Simulation summary

Within r2SCAN-D4//PBE0-D3(BJ), the gas-phase reaction MnEt(CO)5 → Mn(CO)5 + Et is found to have a bond strength as the dissociation enthalpy at T = 298 K of 156.4 kJ/mol. the gas-phase reaction AsMe3 → AsMe2 + Me was studied in PBE0-D3(BJ), where its bond strength as the dissociation enthalpy at T = 298 K equals 266.8 kJ/mol and its ΔS(298 K, 1 bar) for the reaction equals 168 J/(mol K). Within ωB97M(2)//PBE0-D3(BJ), the gas-phase reaction Co(dmae)3 → Co(dmae)2 + dmae (dmae: 2-dimethylaminoethoxo) (remark: not checked against measurements; a ground state's spin is unsure) is found to have a bond strength as the dissociation enthalpy at T = 298 K of 159.1 kJ/mol. Within PBE0-D3(BJ), the gas-phase reaction Ir(acac)(C4H6) → Ir(C4H6) + acac (C4H6: butadiene, acac: acetylacetonato) (remark: not checked against measurements) is found to have a bond strength as the dissociation enthalpy at T = 298 K of 493.3 kJ/mol and a ΔS(298 K, 1 bar) for the reaction of 223 J/(mol K). Within ωB97M-V//PBE0-D3(BJ), the gas-phase reaction Hf(NMe2)4(py) → Hf(NMe2)4 + pyridine (py: pyridine) (remark: not checked against measurements) is found to have a bond strength as the dissociation enthalpy at T = 298 K of 60.7 kJ/mol, a ΔG (298 K, 1 bar) of 5 kJ/mol, a ΔG (500 K, 1 bar) of -34 kJ/mol and a ΔG (700 K, 1 bar) of -73 kJ/mol. the gas-phase reaction ZnMe(OEt) → Zn(OEt) + Me was studied in r2SCAN-D4//PBE0-D3(BJ) (remark: the same calculation in ωB97M-V missed its lab check), where its bond strength as the dissociation enthalpy at T = 298 K equals 294.6 kJ/mol. the gas-phase reaction GeH3(SiH3) → GeH3 + SiH3 was studied in ωB97M-V//PBE0-D3(BJ), where its bond strength as the dissociation enthalpy at T = 298 K equals 303.9 kJ/mol, its ΔG (298 K, 1 bar) equals 258 kJ/mol, its ΔG (500 K, 1 bar) equals 226 kJ/mol and its ΔG (700 K, 1 bar) equals 196 kJ/mol. Within ωB97M-V//PBE0-D3(BJ), the gas-phase reaction Ni(CO)3(OH2) → Ni(CO)3 + H2O (remark: this method missed its lab check) is found to have a bond strength as the dissociation enthalpy at T = 298 K of 16.9 kJ/mol, a ΔG (298 K, 1 bar) of -17 kJ/mol, a ΔG (500 K, 1 bar) of -41 kJ/mol and a ΔG (700 K, 1 bar) of -65 kJ/mol. Within ωB97M(2)//PBE0-D3(BJ), the gas-phase reaction Ge(NEtMe)4 → Ge(NEtMe)3 + NEtMe (remark: not checked against measurements) is found to have a bond strength as the dissociation enthalpy at T = 298 K of 317.9 kJ/mol. the gas-phase reaction TaCl4(NHiPr) → TaCl4 + NHiPr was studied in PBE0-D3(BJ) (remark: not checked against measurements), where its bond strength as the dissociation enthalpy at T = 298 K equals 329.0 kJ/mol and its ΔS(298 K, 1 bar) for the reaction equals 192 J/(mol K). the gas-phase reaction NbCl4 → NbCl3 + Cl was studied in ωB97M-V//PBE0-D3(BJ) (remark: not checked against measurements), where its bond strength as the dissociation enthalpy at T = 298 K equals 396.1 kJ/mol, its ΔG (298 K, 1 bar) equals 354 kJ/mol, its ΔG (500 K, 1 bar) equals 325 kJ/mol and its ΔG (700 K, 1 bar) equals 296 kJ/mol. the gas-phase reaction Ti(nPr)4 → Ti(nPr)3 + nPr was studied in PBE0-D3(BJ), where its bond strength as the dissociation enthalpy at T = 298 K equals 243.1 kJ/mol and its ΔS(298 K, 1 bar) for the reaction equals 189 J/(mol K). the gas-phase reaction Se(nPr)Cl → SeCl + nPr was studied in ωB97M(2)//PBE0-D3(BJ), where its bond strength as the dissociation enthalpy at T = 298 K equals 266.2 kJ/mol. the gas-phase reaction Al(NH2)2(NMe2) → Al(NH2)(NMe2) + NH2 was studied in ωB97M(2)//PBE0-D3(BJ) (remark: not checked against measurements), where its bond strength as the dissociation enthalpy at T = 298 K equals 448.2 kJ/mol. the gas-phase reaction OsO2 → OsO + O was studied in r2SCAN-D4//PBE0-D3(BJ) (remark: not checked against measurements; spin-orbit coupling is treated only roughly; a ground state's spin is unsure), where its bond strength as the dissociation enthalpy at T = 298 K equals 643.2 kJ/mol. Within PBE0-D3(BJ), the gas-phase reaction SiHCl3 → SiCl3 + H is found to have a bond strength as the dissociation enthalpy at T = 298 K of 363.9 kJ/mol and a ΔS(298 K, 1 bar) for the reaction of 120 J/(mol K). Within PBE0-D3(BJ), the gas-phase reaction Co(OAc)3 → Co(OAc)2 + OAc (remark: not checked against measurements; the functionals disagree widely) is found to have a bond strength as the dissociation enthalpy at T = 298 K of 188.6 kJ/mol and a ΔS(298 K, 1 bar) for the reaction of 235 J/(mol K). Within ωB97M(2)//PBE0-D3(BJ), the gas-phase reaction TaF5 → TaF4 + F is found to have a bond strength as the dissociation enthalpy at T = 298 K of 576.5 kJ/mol. Within ωB97M(2)//PBE0-D3(BJ), the gas-phase reaction CH2I2 → CHI2 + H is found to have a bond strength as the dissociation enthalpy at T = 298 K of 405.0 kJ/mol. the gas-phase reaction AlH3 → AlH2 + H was studied in CCSD(T)//PBE0-D3(BJ) (remark: not checked against measurements), where its bond strength as the dissociation enthalpy at T = 298 K equals 354.6 kJ/mol. the gas-phase reaction SnCl3(OSiH3) → SnCl2(OSiH3) + Cl was studied in ωB97M(2)//PBE0-D3(BJ), where its bond strength as the dissociation enthalpy at T = 298 K equals 356.3 kJ/mol. the gas-phase reaction LaCl3(CO) → LaCl3 + CO was studied in CCSD(T)//PBE0-D3(BJ) (remark: not checked against measurements), where its bond strength as the dissociation enthalpy at T = 298 K equals 44.7 kJ/mol. the gas-phase reaction LaCl2(SH) → LaCl2 + SH was studied in r2SCAN-D4//PBE0-D3(BJ) (remark: not checked against measurements), where its bond strength as the dissociation enthalpy at T = 298 K equals 385.7 kJ/mol. the gas-phase reaction Ge(NMe2)4 → Ge(NMe2)3 + NMe2 was studied in r2SCAN-D4//PBE0-D3(BJ) (remark: not checked against measurements), where its bond strength as the dissociation enthalpy at T = 298 K equals 257.6 kJ/mol. the gas-phase reaction AsH2(NHtBu) → AsH2 + NHtBu was studied in CCSD(T)//PBE0-D3(BJ) (remark: not checked against measurements), where its bond strength as the dissociation enthalpy at T = 298 K equals 248.0 kJ/mol. Within CCSD(T)//PBE0-D3(BJ), the gas-phase reaction MoO2(OEt)2 → MoO2(OEt) + OEt (remark: not checked against measurements) is found to have a bond strength as the dissociation enthalpy at T = 298 K of 407.7 kJ/mol. Within r2SCAN-D4//PBE0-D3(BJ), the gas-phase reaction Ga(hfac) → Ga + hfac (hfac: hexafluoroacetylacetonato) (remark: not checked against measurements) is found to have a bond strength as the dissociation enthalpy at T = 298 K of 445.4 kJ/mol. Within ωB97M-V//PBE0-D3(BJ), the gas-phase reaction Ag(dmamp) → Ag + dmamp (dmamp: 1-dimethylamino-2-methyl-2-propoxo) (remark: not checked against measurements) is found to have a bond strength as the dissociation enthalpy at T = 298 K of 226.4 kJ/mol, a ΔG (298 K, 1 bar) of 184 kJ/mol, a ΔG (500 K, 1 bar) of 154 kJ/mol and a ΔG (700 K, 1 bar) of 124 kJ/mol. the gas-phase reaction AsH2(OiPr) → AsH2 + OiPr was studied in r2SCAN-D4//PBE0-D3(BJ) (remark: not checked against measurements), where its bond strength as the dissociation enthalpy at T = 298 K equals 258.9 kJ/mol. Within ωB97M(2)//PBE0-D3(BJ), the gas-phase reaction SeMeI → SeMe + I (remark: spin-orbit coupling is treated only roughly) is found to have a bond strength as the dissociation enthalpy at T = 298 K of 173.5 kJ/mol. Within ωB97M(2)//PBE0-D3(BJ), the gas-phase reaction RuF2 → RuF + F (remark: not checked against measurements; spin-orbit coupling is treated only roughly) is found to have a bond strength as the dissociation enthalpy at T = 298 K of 516.7 kJ/mol. Within ωB97M(2)//PBE0-D3(BJ), the gas-phase reaction CrO3 → CrO2 + O (remark: not checked against measurements; far from the other functionals) is found to have a bond strength as the dissociation enthalpy at T = 298 K of 533.8 kJ/mol.